First-principles data

With PBEsol, we obtain for Ge2STe [Cm] a mean distance from Te to its 6 nearest neighbours of 2.936 Å. Calculations on Ge4S2TeSe [Pm] (2 + 2 superlattice) with PBEsol yield a mean distance from Te to its 6 nearest neighbours of 2.919 Å and a mean distance from Se to its 6 nearest neighbours of 2.809 Å.